DFT results

orthorhombic YInN$_2$ (Pnma, #62), wavelength: 248, thickness: 2000, diameter: 80, bias: 5, gap: HSE06, bands: semilocal, permittivity: 12.3 | a photodiode's simulation (drift-diffusion from r²SCAN and HSE06, with an input set by hand) (remark: with an input set by hand) | photodiode cut-off frequency: 8.37 GHz | quantum efficiency under 248 nm illumination: 100 % | bandwidth × quantum efficiency: 8.37 GHz | saturation current density J$_{sat}$: 599.6 A/cm²
Ba4BiSbO (I4mm) | a photodiode's simulation (drift-diffusion, with HSE06's gap and carriers and r²SCAN+rVV10's spectrum) | photodiode cut-off frequency: 5.40 GHz | bandwidth × quantum efficiency: 5.39 GHz | saturation current density J$_{sat}$: 645.9 A/cm² | quantum efficiency under 850 nm illumination: 100 %